Relaxed structures from a DFT study of Mg on Al's site at the P core of the 30° Shockley partial in AlP (F-43m)

They can include metastable forms and reference structures, such as a clean host or a free molecule. Learned potentials proposed many of the starting structures, and made any amorphous part.

The defect in the dipole's cell (Al287MgP288, charge +1), relaxed in r2SCAN:
576
Lattice="20.7067 -18.9869 0.9243 19.6401 18.9869 -0.847 0 0 15.4947" pbc="T T T"
P 12.064 9.081 -0.369
Al 14.317 9.857 -0.254
Al 27.742 9.87 -0.297
P 16.593 5.914 -0.206
P 23.319 5.914 -0.164
Al 18.831 6.697 -0.169
Al 25.542 6.709 -0.218
P 18.812 9.07 -0.185
P 25.518 9.071 -0.222
Al 21.048 9.857 -0.177
P 14.344 12.24 -0.232
Al 16.596 13.021 -0.157
Al 23.285 13.018 -0.17
P 21.158 2.753 -0.086
Al 23.377 3.548 -0.107
P 21.053 12.228 -0.145
P 16.657 15.399 -0.073
P 23.306 15.386 -0.095
Al 14.663 0.372 0.048
Al 21.284 0.386 0.039
Al 18.913 16.202 -0.047
Al 25.953 -2.772 0.226
P 12.549 -0.514 0.193
Al 12.574 -2.834 0.307
P 28.294 -6.706 0.37
P 30.56 -3.48 0.366
Al 10.36 -6.074 0.462
Al 30.539 -5.891 0.458
P 10.4 -3.76 0.485
P 8.101 -6.768 0.58
Al 5.884 -2.793 0.691
Al 32.84 -2.796 0.747
P 5.893 -0.414 0.856
Al 3.751 0.429 0.937
P 39.798 -0.408 1.023
P 33.096 -0.411 1.064
Al 37.589 0.4 1.074
P 4.079 2.784 1.157
Al 6.365 3.544 1.218
P 6.416 5.921 1.322
Al 33.372 3.65 1.376
P 33.361 5.994 1.442
Al 31.104 0.645 1.451
Al 8.678 6.685 1.49
Al 10.94 9.884 1.547
P 11.016 2.691 1.571
P 31.129 2.93 1.583
P 13.207 5.905 1.635
Al 28.881 6.761 1.608
P 28.874 9.112 1.626
P 9.223 -0.613 1.694
Al 13.252 3.524 1.695
P 26.671 5.936 1.717
Al 15.453 6.693 1.717
P 15.444 9.071 1.695
Al 17.689 9.855 1.749
Al 24.398 9.857 1.722
P 17.79 2.756 1.816
P 24.505 2.757 1.837
Al 20.02 3.544 1.836
Al 26.703 3.576 1.762
P 19.962 5.913 1.776
Al 22.192 6.702 1.77
P 22.168 9.069 1.757
P 17.707 12.231 1.781
P 24.394 12.222 1.752
Al 19.949 13.022 1.802
P 19.999 15.396 1.882
Al 22.238 16.202 1.866
P 15.743 -0.402 2.03
P 22.439 -0.407 1.981
P 29.124 -0.39 1.977
Al 11.355 0.35 1.974
Al 17.95 0.391 1.986
Al 24.653 0.393 1.963
P 18.095 -16.215 2.114
Al 20.335 -15.413 2.08
P 20.334 -3.559 2.104
Al 15.854 -2.769 2.138
Al 22.565 -2.775 2.112
P 20.395 -13.042 2.16
Al 22.64 -12.254 2.169
Al 15.957 -12.224 2.213
P 15.948 -9.865 2.245
P 22.66 -9.879 2.198
Al 18.182 -9.079 2.201
Al 24.905 -9.097 2.241
P 18.157 -6.713 2.186
P 24.9 -6.718 2.217
Al 20.39 -5.928 2.17
P 27.116 -3.547 2.201
Al 13.686 -5.959 2.281
Al 27.144 -5.932 2.285
P 13.651 -3.605 2.256
Al 9.225 -2.91 2.339
Al 29.365 -2.769 2.255
P 29.404 -9.908 2.379
Al 11.472 -9.106 2.381
P 11.459 -6.755 2.419
P 31.665 -6.703 2.426
Al 6.981 -5.982 2.525
Al 33.925 -5.953 2.619
P 6.992 -3.624 2.581
P 33.973 -3.564 2.698
Al 7.225 0.382 2.658
Al 36.248 -2.791 2.79
P 2.726 -0.409 2.883
Al 0.526 0.404 2.924
P 36.417 -0.41 2.982
Al 34.236 0.447 3.037
P 7.533 2.713 3.144
P 34.401 2.8 3.301
Al 9.826 3.445 3.448
P 9.814 5.848 3.449
Al 32.25 6.752 3.407
Al 29.978 3.661 3.544
P 30.009 6 3.533
P 12.063 9.072 3.505
Al 12.06 6.676 3.551
P 25.524 9.085 3.65
Al 14.313 9.858 3.62
Al 27.749 9.888 3.571
P 14.335 12.244 3.642
P 14.399 2.744 3.679
P 27.816 2.789 3.711
Al 16.645 3.534 3.736
P 16.59 5.908 3.669
P 23.322 5.92 3.707
Al 18.83 6.695 3.706
Al 25.542 6.722 3.656
P 18.814 9.069 3.689
Al 21.052 9.86 3.698
P 21.065 12.233 3.728
Al 16.588 13.02 3.716
Al 23.301 13.028 3.703
P 21.159 2.755 3.782
Al 23.375 3.554 3.765
P 16.64 15.399 3.8
P 23.354 15.404 3.776
Al 18.893 16.198 3.827
P 19.101 -0.407 3.914
P 25.776 -0.409 3.926
Al 14.537 0.381 3.921
Al 21.307 0.389 3.902
Al 27.959 0.441 3.885
P 21.427 -16.211 4.014
Al 23.68 -15.414 4.025
Al 19.208 -2.774 4.035
P 12.279 -0.418 4.049
Al 17.005 -15.403 4.064
P 17.045 -13.036 4.14
P 23.748 -13.042 4.111
Al 19.285 -12.245 4.104
P 19.294 -9.875 4.135
Al 21.534 -9.089 4.132
P 21.517 -6.717 4.115
Al 17.039 -5.934 4.128
Al 23.757 -5.937 4.14
P 16.989 -3.569 4.067
P 23.709 -3.563 4.069
Al 25.944 -2.778 4.108
Al 26.002 -12.263 4.172
P 26.031 -9.882 4.191
Al 14.835 -9.097 4.2
P 14.817 -6.741 4.199
P 28.29 -6.706 4.247
Al 12.499 -2.78 4.158
P 12.604 -9.889 4.286
Al 28.281 -9.099 4.292
Al 10.313 -5.922 4.342
Al 30.538 -5.901 4.338
P 30.556 -3.489 4.257
P 10.265 -3.526 4.367
P 8.097 -6.739 4.451
Al 5.958 -2.795 4.56
Al 32.834 -2.788 4.634
P 6.202 -0.419 4.669
Al 3.949 0.394 4.777
P 33.068 -0.398 4.946
P 39.725 -0.41 4.901
Al 37.521 0.404 4.952
P 4.114 2.765 5.021
Al 6.384 3.537 5.077
P 6.425 5.915 5.182
Al 33.363 3.646 5.279
P 33.357 5.991 5.333
Al 8.686 6.675 5.353
Al 10.94 9.883 5.421
Al 31.095 0.647 5.482
P 10.979 2.68 5.484
P 31.117 2.935 5.476
P 13.2 5.893 5.515
Al 28.875 6.77 5.482
P 28.872 9.12 5.49
Al 13.242 3.51 5.589
P 19.966 5.913 5.649
P 26.665 5.942 5.588
Al 15.45 6.687 5.592
Al 22.196 6.701 5.645
P 15.443 9.068 5.565
P 22.17 9.069 5.631
Al 17.689 9.854 5.621
Al 24.4 9.857 5.597
P 17.709 12.231 5.649
P 24.394 12.221 5.63
P 17.801 2.756 5.689
P 24.492 2.759 5.709
Al 20.03 3.544 5.71
Al 26.689 3.583 5.651
Al 19.952 13.024 5.67
P 20.005 15.399 5.744
Al 22.246 16.208 5.725
P 15.749 -0.41 5.829
Al 17.96 0.39 5.822
Al 24.62 0.393 5.84
P 22.418 -0.412 5.855
P 29.095 -0.4 5.857
P 18.075 -16.214 5.991
Al 20.32 -15.412 5.957
P 20.386 -13.042 6.035
Al 22.629 -12.248 6.045
Al 20.389 -5.933 6.048
P 20.333 -3.564 5.985
Al 15.857 -2.775 5.989
Al 22.561 -2.779 5.989
Al 11.24 0.368 6.049
Al 15.955 -12.23 6.096
P 15.949 -9.872 6.129
P 22.654 -9.876 6.073
Al 18.181 -9.084 6.079
Al 24.9 -9.096 6.117
P 18.157 -6.718 6.068
P 24.895 -6.718 6.092
Al 13.687 -5.951 6.129
P 13.644 -3.588 6.068
P 27.106 -3.549 6.08
Al 29.354 -2.775 6.148
P 29.407 -9.916 6.246
Al 11.473 -9.109 6.223
P 11.463 -6.756 6.225
Al 27.138 -5.932 6.162
P 31.665 -6.706 6.303
Al 6.981 -5.988 6.412
Al 9.204 -2.894 6.423
Al 33.921 -5.941 6.496
P 6.979 -3.63 6.492
P 33.961 -3.552 6.585
Al 36.239 -2.787 6.669
P 2.759 -0.4 6.679
Al 0.545 0.403 6.744
Al 7.119 0.415 6.728
P 36.388 -0.409 6.872
Al 34.191 0.43 6.982
P 7.504 2.754 7.037
P 9.209 -0.583 7.088
P 34.391 2.79 7.193
P 9.808 5.87 7.324
Al 32.236 6.775 7.292
Al 9.81 3.475 7.354
Al 29.968 3.679 7.441
P 29.996 6.021 7.404
Al 12.059 6.686 7.428
P 12.065 9.078 7.379
Al 27.745 9.874 7.446
P 16.6 5.92 7.542
Al 25.543 6.713 7.538
P 25.521 9.076 7.526
Al 14.317 9.86 7.491
P 14.343 12.244 7.509
P 14.431 2.754 7.553
P 27.806 2.788 7.578
Al 23.379 3.549 7.649
Al 16.665 3.55 7.609
P 23.321 5.916 7.583
Al 18.838 6.701 7.579
P 18.816 9.073 7.562
Al 21.053 9.859 7.572
P 21.057 12.23 7.602
Al 16.595 13.024 7.587
Al 23.29 13.02 7.578
P 23.312 15.39 7.65
P 21.16 2.753 7.662
P 16.656 15.401 7.666
Al 18.911 16.204 7.695
P 12.54 -0.448 7.838
P 19.072 -0.403 7.786
P 25.733 -0.408 7.786
Al 14.702 0.397 7.774
Al 21.29 0.386 7.781
Al 27.915 0.431 7.751
P 21.433 -16.213 7.876
Al 16.99 -15.409 7.947
Al 23.687 -15.417 7.884
P 16.971 -3.561 7.939
P 23.702 -3.567 7.945
Al 19.195 -2.77 7.907
P 17.043 -13.042 8.02
P 23.75 -13.045 7.973
Al 26.006 -12.27 8.038
Al 19.28 -12.248 7.983
P 19.294 -9.879 8.012
Al 21.532 -9.092 8.01
P 21.516 -6.721 7.991
Al 17.028 -5.928 8.002
Al 23.754 -5.939 8.016
Al 12.567 -2.818 8.025
Al 25.933 -2.773 7.987
P 26.031 -9.888 8.061
Al 14.824 -9.084 8.072
P 14.8 -6.723 8.066
P 28.289 -6.707 8.117
P 30.559 -3.489 8.134
P 12.585 -9.854 8.164
Al 28.28 -9.098 8.157
Al 10.367 -6.07 8.207
Al 30.536 -5.893 8.211
P 10.403 -3.748 8.221
P 8.107 -6.761 8.324
Al 5.891 -2.792 8.44
Al 32.829 -2.732 8.524
P 5.936 -0.41 8.581
Al 3.78 0.427 8.671
P 39.786 -0.406 8.757
Al 37.57 0.398 8.806
P 32.972 -0.359 8.861
P 4.085 2.784 8.9
Al 6.367 3.551 8.969
P 6.417 5.927 9.063
Al 33.313 3.632 9.158
P 33.354 5.986 9.201
Al 8.676 6.703 9.222
P 11.028 2.716 9.33
P 31.085 2.926 9.326
Al 10.941 9.891 9.294
P 9.269 -0.583 9.364
P 13.215 5.917 9.385
Al 28.877 6.777 9.363
P 15.449 9.078 9.438
P 28.872 9.127 9.371
Al 13.268 3.54 9.458
Al 26.716 3.567 9.54
P 19.969 5.916 9.524
P 26.672 5.934 9.467
Al 15.461 6.701 9.466
Al 22.199 6.704 9.521
P 22.174 9.073 9.506
Al 17.693 9.861 9.495
Al 24.404 9.863 9.472
P 17.71 12.236 9.524
P 24.402 12.23 9.5
Al 19.952 13.027 9.547
P 17.802 2.761 9.569
P 24.508 2.758 9.592
Al 20.03 3.547 9.589
P 20.003 15.401 9.624
Al 22.244 16.206 9.612
P 22.42 -0.409 9.733
P 29.001 -0.424 9.653
Al 11.397 0.378 9.705
Al 17.963 0.394 9.722
Al 24.63 0.391 9.724
Al 20.327 -15.416 9.826
P 15.757 -0.4 9.752
P 18.087 -16.218 9.859
P 20.391 -13.046 9.908
Al 22.636 -12.257 9.918
P 22.655 -9.884 9.947
P 18.155 -6.716 9.937
Al 20.387 -5.93 9.92
P 20.328 -3.561 9.855
Al 15.857 -2.767 9.877
Al 22.557 -2.777 9.863
Al 31.054 0.652 9.914
Al 15.946 -12.229 9.969
P 15.946 -9.868 9.997
Al 18.179 -9.082 9.951
Al 24.9 -9.102 9.99
P 24.891 -6.727 9.965
Al 13.685 -5.946 10.014
Al 27.132 -5.939 10.034
P 13.648 -3.588 9.974
P 27.091 -3.564 9.952
Al 29.325 -2.75 9.998
P 29.403 -9.895 10.115
Al 11.47 -9.092 10.133
Al 9.239 -2.882 10.077
P 11.458 -6.736 10.171
P 31.669 -6.699 10.174
Al 6.99 -5.973 10.274
P 7.008 -3.611 10.326
Al 33.928 -5.944 10.361
P 33.983 -3.563 10.438
Al 7.259 0.403 10.387
Al 36.255 -2.785 10.534
P 2.746 -0.406 10.616
P 36.454 -0.414 10.721
Al 0.538 0.404 10.655
Al 34.244 0.378 10.794
P 7.546 2.731 10.884
P 34.393 2.762 11.047
Al 9.833 3.512 11.199
P 9.808 5.901 11.173
Al 32.242 6.763 11.157
Al 30.027 3.693 11.304
P 29.997 6.035 11.285
Al 12.063 6.695 11.3
P 12.068 9.086 11.251
Al 27.753 9.897 11.322
P 14.41 2.756 11.43
P 16.597 5.917 11.417
Al 25.55 6.721 11.407
P 18.818 9.075 11.435
P 25.529 9.086 11.399
Al 14.319 9.864 11.365
Al 21.055 9.865 11.445
P 14.342 12.245 11.382
P 21.165 2.756 11.537
P 27.858 2.763 11.459
Al 16.648 3.543 11.485
Al 23.383 3.551 11.521
P 23.327 5.92 11.458
Al 18.835 6.702 11.453
P 21.068 12.239 11.475
Al 16.593 13.023 11.462
Al 23.304 13.033 11.451
P 16.648 15.399 11.544
P 23.359 15.41 11.522
Al 14.552 0.384 11.644
Al 27.964 0.382 11.625
Al 18.9 16.2 11.571
P 12.352 -0.416 11.696
P 19.093 -0.403 11.668
P 25.752 -0.408 11.682
Al 21.304 0.389 11.661
P 21.431 -16.211 11.755
Al 16.981 -15.415 11.809
Al 23.684 -15.416 11.77
P 16.982 -3.562 11.815
P 23.7 -3.567 11.819
Al 19.202 -2.769 11.784
P 17.044 -13.044 11.887
P 23.753 -13.043 11.856
Al 26.007 -12.262 11.92
Al 19.28 -12.249 11.852
P 19.293 -9.878 11.884
P 26.035 -9.881 11.938
Al 14.833 -9.084 11.945
Al 21.532 -9.091 11.881
P 14.812 -6.725 11.939
P 21.514 -6.719 11.864
Al 17.035 -5.926 11.875
Al 23.754 -5.939 11.889
Al 25.933 -2.773 11.857
Al 12.508 -2.746 11.883
P 12.606 -9.876 12.034
Al 28.285 -9.093 12.037
P 28.298 -6.7 11.991
P 30.573 -3.464 11.986
Al 10.311 -5.885 12.093
Al 30.542 -5.874 12.078
P 10.263 -3.481 12.123
P 8.102 -6.73 12.2
Al 5.966 -2.789 12.309
Al 32.868 -2.763 12.378
P 6.23 -0.414 12.407
Al 3.966 0.392 12.519
Al 31.134 0.652 12.525
P 39.754 -0.41 12.64
Al 37.553 0.401 12.686
P 33.199 -0.43 12.762
P 4.116 2.764 12.766
Al 6.388 3.533 12.827
P 6.43 5.915 12.928
Al 33.348 3.641 13.007
P 33.367 5.992 13.072
Al 8.688 6.686 13.101
P 10.956 2.796 13.17
P 31.142 2.907 13.214
Al 28.877 6.778 13.233
P 28.871 9.127 13.246
Al 10.941 9.891 13.167
Al 13.209 3.532 13.319
P 13.212 5.917 13.259
P 26.673 5.932 13.337
Al 15.455 6.701 13.339
P 15.448 9.079 13.313
Al 24.397 9.854 13.344
P 17.797 2.757 13.439
Al 26.72 3.565 13.377
P 19.965 5.913 13.397
Al 22.194 6.7 13.391
P 22.168 9.068 13.379
Al 17.692 9.861 13.369
P 17.711 12.236 13.398
P 24.388 12.216 13.378
Al 19.953 13.027 13.418
P 24.511 2.758 13.463
Al 20.025 3.544 13.459
P 20.006 15.402 13.493
Al 22.247 16.21 13.473
P 15.734 -0.403 13.584
P 22.425 -0.408 13.619
P 29.211 -0.349 13.569
Al 17.943 0.39 13.577
Al 24.637 0.391 13.6
P 18.084 -16.215 13.728
Al 20.324 -15.412 13.699
P 20.33 -3.559 13.735
Al 15.843 -2.766 13.737
Al 22.559 -2.776 13.739
P 20.392 -13.041 13.78
Al 15.956 -12.223 13.838
Al 22.635 -12.247 13.791
P 22.659 -9.874 13.819
Al 18.182 -9.077 13.826
P 18.155 -6.711 13.815
P 24.903 -6.714 13.838
Al 20.388 -5.928 13.796
P 13.632 -3.577 13.811
P 27.123 -3.54 13.817
Mg 11.208 0.383 13.784
P 15.95 -9.863 13.874
Al 24.906 -9.093 13.864
Al 13.682 -5.935 13.873
Al 27.147 -5.922 13.904
Al 29.363 -2.71 13.855
P 29.408 -9.907 13.994
Al 11.47 -9.096 13.967
P 11.459 -6.744 13.97
P 31.667 -6.698 14.044
Al 6.975 -5.993 14.16
Al 33.93 -5.957 14.241
P 6.969 -3.643 14.241
Al 9.184 -2.87 14.206
P 33.986 -3.578 14.321
Al 36.256 -2.788 14.416
P 2.764 -0.398 14.423
Al 0.551 0.403 14.492
Al 7.101 0.396 14.51
P 36.469 -0.416 14.629
Al 34.288 0.43 14.67
P 7.494 2.745 14.786
P 9.139 -0.608 14.946
P 34.418 2.791 14.918
Al 32.243 6.778 15.019
Al 9.805 3.482 15.06
Al 30.005 3.666 15.129
P 9.801 5.881 15.081
P 30.009 6.011 15.152
Al 12.055 6.686 15.17
P 14.407 2.739 15.286
P 27.838 2.79 15.329
Al 28 0.433 15.446
Al 16.639 3.541 15.351
P 19.063 -0.4 15.542
P 25.803 -0.402 15.543
P 21.435 -16.212 15.622
Al 23.69 -15.418 15.63
Al 17.009 -15.404 15.686
P 23.755 -13.044 15.72
Al 19.288 -12.243 15.726
P 21.522 -6.715 15.737
Al 17.024 -5.922 15.749
P 16.963 -3.555 15.688
P 23.716 -3.559 15.69
Al 19.189 -2.767 15.657
P 17.053 -13.036 15.761
Al 26.012 -12.272 15.786
P 19.299 -9.874 15.757
P 26.036 -9.888 15.809
Al 14.824 -9.076 15.816
Al 21.537 -9.087 15.755
P 14.795 -6.715 15.813
Al 23.762 -5.933 15.76
P 12.587 -9.852 15.905
Al 28.285 -9.1 15.911
